R-3m KPrS2(0001) on I41/amd TbVO4(100) / r²SCAN+rVV10 with HSE06 band edges (remark: 4f levels left out) / valence offset (film less substrate) 3.74 eV / conduction offset (film less substrate) 2.36 eV
P63mc BeO(11-20) on Fm-3m CaTe(100) / r²SCAN+rVV10 with HSE06 band edges / valence offset (film less substrate) -4.21 eV / conduction offset (film less substrate) 3.36 eV
cubic NaCl(100) on a tetragonal TmOI(001) substrate / r²SCAN+rVV10 with HSE06 band edges (remark: 4f levels left out) / valence offset (film less substrate) -0.953 eV / conduction offset (film less substrate) 1.72 eV
Mg0.3125Zn0.6875O/Mg0.25Cd0.125Zn0.625O interface on a (0001) GaN substrate / HSE06 + SOC (remark: this method failed a lab check: barrier for holes) / hole barrier from the first layer into the second -0.0485 eV
MgBr2/In2Se3-oct heterobilayer / r²SCAN+rVV10 with HSE06 band edges / electron barrier from the lower sheet into the upper 3.25 eV
cubic GdSb(100)/hexagonal BeO(10-10) interface / r²SCAN+rVV10 (remark: this method failed a lab check: work of separation) / work of separation 1.22 J/m²
P63/mmc V2AlC(10-10) on C2/m AlWO4(20-1) / r²SCAN+rVV10 (remark: this method failed a lab check: work of separation) / work of separation 1.59 J/m²
cubic NiSi2(110)/tetragonal WO3(001) interface / r²SCAN+rVV10 (remark: this method failed a lab check: work of separation) / work of separation 1.17 J/m²